Calculated properties

Bi2LaAlO6 in #146 by HSE06 => volume 14.5 Å3/atom
Cs3ReH6 in #225 by PET-OMat-S (machine-learned potential) => volume 20.6 Å3/atom